| Formula | System | Method | Remark | Result |
|---|---|---|---|---|
| Cl/Si₀.₅Ge₀.₅(100)-(2×1) at a coverage of 1 Cl per dimer atom | one impact of a neutral 35 eV Ar atom, incident along the normal, aimed at a point 0.1 Å from the middle of the widest gap between the top atoms, on a line that passes 1.85 Å from Ge 1.2 Å below the top and 0.23 Å from Ge 2.5 Å below the top, slab at 0 K, depths below the host's highest atom, negative above it | r2SCAN molecular dynamics | the slab is thin for this impact; one trajectory, not a mean | depth of the projectile at t = 234.2 fs -5.09 angstrom |
| fluorinated monoclinic HfO2(-111), with 18.3 F per nm² | one impact of a neutral 25 eV Ne atom, incident along the normal, aimed at a point 0.1 Å from the highest Hf atom, on a line that passes 0.54 Å from F 1.8 Å above the top and 0.10 Å from Hf at the top, slab at 0 K, depths below the host's highest atom, negative above it | r2SCAN molecular dynamics | one trajectory, not a mean | depth of the projectile at t = 33.5 fs -1.94 angstrom; depth of the projectile at t = 43 fs -1.75 angstrom; depth of the projectile at t = 62.9 fs -1.91 angstrom; depth of the projectile at t = 92.2 fs -2.51 angstrom; depth of the projectile at t = 121.9 fs -3.40 angstrom; depth of the projectile at t = 141.5 fs -4.06 angstrom |
| NH₂- and NH-containing a-Si₃N₄ in a rearranged atomic configuration | one impact of a neutral 25 eV Ne atom, incident along the normal, on a line that passes 1.12 Å from N 4.2 Å below the top and 0.41 Å from Si 5.2 Å below the top, slab at 0 K, depths below the host's highest atom, negative above it | r2SCAN molecular dynamics | one trajectory, not a mean; a learned potential made the glass | depth of the projectile at t = 0.8 fs -0.85 angstrom; depth of the projectile at t = 5 fs -0.20 angstrom; depth of the projectile at t = 9.3 fs 0.45 angstrom; depth of the projectile at t = 13.5 fs 1.10 angstrom; depth of the projectile at t = 17.7 fs 1.75 angstrom; depth of the projectile at t = 21.9 fs 2.40 angstrom |
| clean Si(100)-p(2×2) with buckled dimers | one impact of a neutral 12 eV H atom, incident along the normal, on a line that passes 1.79 Å from Si at the top and 0.84 Å from Si 1.4 Å below the top, slab at 0 K, at the moment of the greatest force on the projectile | r2SCAN molecular dynamics | the slab is thin for this impact; one trajectory, not a mean | depth of the incident particle beneath the highest host atom (negative when above) 0.97 angstrom |
| monolayer WS₂ | one impact of a neutral 5 eV Cl atom, incident along the normal, on a line that passes 0.49 Å from S at the top and 1.42 Å from W 1.6 Å below the top, slab at 0 K, depths below the host's highest atom, negative above it | r2SCAN molecular dynamics | one trajectory, not a mean | depth of the projectile at t = 95.9 fs -1.97 angstrom; depth of the projectile at t = 115 fs -2.59 angstrom; depth of the projectile at t = 135.1 fs -3.20 angstrom |
| clean Mo(110) | one impact of a neutral 35 eV Ar atom, incident along the normal, aimed at a point 0.1 Å from the middle of the widest gap between the top atoms, on a line that passes 1.56 Å from Mo at the top and 1.72 Å from Mo at the top, slab at 0 K, depths below the host's highest atom, negative above it | r2SCAN molecular dynamics | one trajectory, not a mean | depth of the projectile at t = 34.9 fs -0.07 angstrom; depth of the projectile at t = 47.7 fs 0.62 angstrom; depth of the projectile at t = 71 fs 0.16 angstrom; depth of the projectile at t = 103.4 fs -1.14 angstrom; depth of the projectile at t = 132.3 fs -2.44 angstrom; depth of the projectile at t = 160.6 fs -3.74 angstrom |